Calculated properties

When an O atom (bonded to 2 In and 1 Ga; 3.60 Å from the defect) at an O vacancy holding one H (charge +1; as H on metal; the missing O was bonded to 2 In and 2 Zn; nearest metals In at 2.2 Å, Zn at 2.3 Å, Zn at 3.2 Å, In at 3.3 Å and Ga at 3.5 Å) in amorphous InGaZnO4 of low density (5.24 g/cm³) is calculated with r²SCAN (remark: not checked against measurements; a learned potential made the glass; includes a lasting rearrangement of the glass; without the cell's charged background, about 0.2 eV higher per unit of positive charge; with the core hole its sign may differ), the O 1s BE shift (initial state only) vs. mean O BE of the defect-free film is -0.11 eV and the initial-state O 1s core-level binding energy shift relative to the same atom in the defect-free structure is -0.13 eV.